Compound  System  Method  Remark  ¹⁷O quadrupole coupling C_Q (eQV_zz/h) [MHz]
a-InGaZnO4 obtained at a quenching rate of 3 K ps⁻¹  O atom (bonded to 1 In, 1 Ga and 1 Zn; 3.23 Å from the defect) at interstitial H (charge -1; as H on metal; nearest metals Ga at 1.7 Å, Zn at 1.9 Å, Ga at 2.4 Å, Ga at 2.6 Å and Ga at 3.2 Å)  LAK on r2SCAN geometries  such values missed their lab check; a learned potential made the glass; usually not the lowest form at this charge  5.24